Computed values

With spin-polarised G0W0@HSE06 (with PBEsol+U's spin-orbit coupling added), we obtain for trigonal Mg2VO3 (P-3m1, #164) a CBM spin splitting (G0W0+SOC, HSE06 starting point) of 0.00 eV, a fundamental gap from one-shot GW on top of HSE06 including spin–orbit effects of 3.85 eV and an offset of the lowest unoccupied d level above the conduction band edge from HSE06-based G₀W₀ including spin-orbit coupling of 1.25 eV.